DFT results

VSnS4 (Cmmm), at 0.5 GPa by LDA → magnetic moment 0.15 μB per atom
Al1 Ga3 In2 N6 (Cm) by LDA → reciprocal of the direction-averaged inverse hole effective mass 0.357 m_0
Fe4 Ga7 V4 (I4/mmm) by PBE → largest single-site spin moment (m_max) 1.760 μ_B
Cd1 Cl6 Ge2 (P3̄m1) by PBE → calculated band gap 2.57 eV
Mo1 Se3 Y1 (P3m1), -0.75% uniaxial strain along [11-20] by PBE+D3(BJ) → DOS within ~0.2 eV of E_F 0.473 states/eV per atom, spin polarization P close to the Fermi level 2.14 %, largest single-site spin moment (m_max) 1.056 μ_B, ΔE vs. the undeformed cell 0.163 meV atom⁻¹, uniaxial stress (tension positive) -0.338 GPa
MnCl3, sheet by PBE → electron affinity χ 5.89 eV
zinc-blende SiGe (F-43m) by Tersoff (force field) → relative energy E_rel (reference: P3m1 structure) 0.43 meV atom⁻¹
NaNO2 (Imm2), +1.6% uniaxial strain along [010], other dimensions held by PBEsol → ⟨d_NN⟩ 1.573 angstrom, minimum distance from N to its nearest neighbors 1.263 angstrom, longest center-to-vertex distance in the N coordination polyhedron 1.263 angstrom
Ge5 Pt1 W2 (P4/mmm) by PET-OMat-S (machine-learned potential) → stiffness matrix element C11 83.75 GPa, stiffness matrix element C12 162.3 GPa, stiffness matrix element C13 133.1 GPa, stiffness matrix element C33 153.4 GPa, stiffness matrix element C44 6.93 GPa
SnSiO4 (Cmmm), +0.75% biaxial strain in the (010) plane by MACE-MPA-0 (machine-learned potential) → mean atomic volume 10.3 Å^3/atom
Al1 Co1 Ni1 Ti1 (P4mm) by rSCAN → magnetic moment 0.33 μB per atom
Ir3 O8 Ti1 (Cmmm) by PBEsol → mean atomic volume 10.6 Å^3/atom